The band of the O-H stretch of hydrogen-bonded OH bonded to Si (mixed with the O-H stretch of weakly hydrogen-bonded OH bonded to Si; the higher in wavenumber of 2 such; one mode per cell) at the reacting site before the step O-H* + O-Si(nPr)Cl2* → (O)2Si(nPr)Cl* + HCl (earlier: Si(nPr)Cl3 binds at O-H and loses Cl as HCl) on a-SiO₂ terminated by OH at an areal density of 4.1 nm⁻² (1.5 nm² surface cell) was studied in r2SCAN+rVV10 (remark: such values missed their lab check in r2SCAN+rVV10; one small patch, and a learned potential made the glass; rough for a hydrogen-bonded group), where its anharmonic frequency (Morse estimate) equals 3535 cm-1.